With LDA, we obtain for a neutral Zr vacancy (site 3 of 3) in Zr3SeTe5 (P3m1) (36-atom cell, from the pure elements) (remark: doubtful: it includes the strain energy of another functional's geometry) an energy of formation of 5.08 eV.

With PET-OMat-S (machine-learned potential), we obtain for a neutral Zn vacancy (next to 4 Al, 4 Ta and 4 Zn) in Ta2Zn3Al3 (Pmmm) (32-atom cell, from the pure elements) an energy of formation of 1.27 eV.